DFT results

RPBE on rescaled r2SCAN geometries gives Cl trapped at a vacancy of N in VN (vanadium nitride) (space group P-6m2) (Cl adjacent to 6 V and 8 N, including the cost of creating the vacancy, HCl as Cl source with H2 as by-product, elemental reservoir for the removed N) (remark: not checked against measurements) a solution energy E_sol excluding zero-point energy of 4.89 eV and a dissolution energy with r2SCAN zero-point correction of 4.93 eV.

optB86b-vdW on r2SCAN geometries predicts that Si-site Cr in Pd2Si (palladium silicide) (space group P-62m) (most stable of the symmetry-inequivalent sites) (remark: not checked against measurements) has a solution energy of Cr relative to bulk Cr and bulk Si of 2.54 eV.